Interstitial Cl in HfN (Fm$\bar{3}$m) (lowest-energy Cl defect, Cl replaces N by kick-out, CN = 4 N + 6 Hf, off-lattice displacement of host N) was studied in r2SCAN, where its shortest Cl-N distance equals 2.31 Å, its shortest Cl-Hf distance equals 2.36 Å and its distance of Cl from the nearest ideal N site (a vacated one) equals 0.40 Å.